Calculated properties

We ran RPBE on r2SCAN geometries on Mg migration by the vacancy mechanism in RuTi (space group Pm-3m) (on Ti's site, paired with a vacancy of Ti, rich limits set by the pure elements or spontaneous vacancies, ignoring other compounds) (remark: the same calculation in r2SCAN missed its lab check; may not be converged with the cell's size; an upper bound; diffusion in real samples may be far faster) and found that its activation energy of diffusion with equilibrium vacancies, Ru-rich is 4.60 eV and its activation energy of diffusion with equilibrium vacancies, Ti-rich is 6.08 eV.
We ran PBEsol ΔSCF on r2SCAN+rVV10 geometries on a C atom (in C12H31MoN4; bonded to N and 3 C; one of 2 alike) of reacted Mo(NtBu)2(NMe2)2 (turned into C12H31MoN4 (with H from the slab, on O)) on Si(100)-(2×1) slab with one OH at the same end of every dimer in a row and one H at the opposite end (at a coverage of 0.42/nm²) (remark: not checked against measurements; the surface is metastable, as it has a lower form; other products may be lower) and found that its core-level C 1s binding-energy shift (relative to C bonded to N and 3 C in gaseous Mo(NtBu)2(NMe2)2) is -0.28 eV.
When a near-interface V_O–H defect in the Al₂O₃/GaN(0001) stack (N-face (000-1) GaN/a-Al₂O₃ interface 2, 1.1 Å into the Al₂O₃) is calculated with HISS (remark: one site in one model; the defect moves or rebonds away from this site; a lower structure may be missing; the passivant doesn't stay bonded at the defect; its depth differs with its charge; not checked against measurements), the ΔE_rxn for passivation at E_F = (E_C + E_V)/2 of GaN (molecular H₂ reservoir, negative = exothermic) is 0.64 eV.
We ran DFT (r2SCAN) on W migration by the vacancy mechanism in HfC (space group Fm-3m) (on Hf's site, paired with a vacancy of Hf, rich limits set by the pure elements or spontaneous vacancies, ignoring other compounds) (remark: this method missed its lab check; a lower path may be missing; diffusion in real samples may be far faster) and found that its activation energy of diffusion with equilibrium vacancies, Hf-rich is 13.69 eV and its activation energy of diffusion with equilibrium vacancies, C-rich is 12.25 eV.